Calculated properties

- am-InGaZnO$_{4}$, O atom (bonded to 2 In and 1 Ga; 2.61 Å from the defect) at interstitial H (charge -1; as H on metal; nearest metals Ga at 1.6 Å, In at 2.1 Å, In at 2.7 Å, Zn at 3.3 Å and In at 3.4 Å): r²SCAN (remark: not checked against measurements; a learned potential made the glass; usually not the lowest form at this charge; without the cell's charged background, about 0.2 eV higher per unit of positive charge; with the core hole its sign may differ) initial-state O 1s core-level binding energy shift relative to the O average in the defect-free film -0.61 eV, O 1s binding energy shift in the initial-state approximation, relative to the same atom without the defect -0.08 eV